Calculated properties

r2SCAN meta-GGA run on Li2BeH4 in Pc finished: crystal density = 0.70 g/cm3, formation energy with respect to competing phases = 35 meV per atom, cohesion energy = 2.65 eV/atom
r2SCAN meta-GGA run on tetragonal YAu8 in I4/mmm, tetragonal finished: crystal density = 16.55 g/cm3, formation energy with respect to competing phases = 62 meV per atom, cohesion energy = 3.79 eV/atom, DOS(EF) = 0.32 per eV per atom
r2SCAN meta-GGA run on eitelite Na2Mg(CO3)2 finished: crystal density = 2.77 g/cm3, formation energy with respect to competing phases = -9 meV per atom, cohesion energy = 5.32 eV/atom [expt.: density = 2.729 g/cm³ (288 K)]
r2SCAN meta-GGA run on orthorhombic CaPdAu in Pnma, orthorhombic finished: crystal density = 8.94 g/cm3, formation energy with respect to competing phases = 64 meV per atom, cohesion energy = 3.89 eV/atom, DOS(EF) = 0.34 per eV per atom